monoclinic BaNiSn (C2/m) by r²SCAN+rVV10 → heat of formation -0.4 eV/atom